Calculated properties

rVV10 predicts that 2H-Se₂W (P6₃/mmc, No. 194) (+4.5% shear strain between [11-20] and [0001]) has an energy relative to the unstrained cell of 1.859 meV/atom and a shear stress of 0.583 GPa.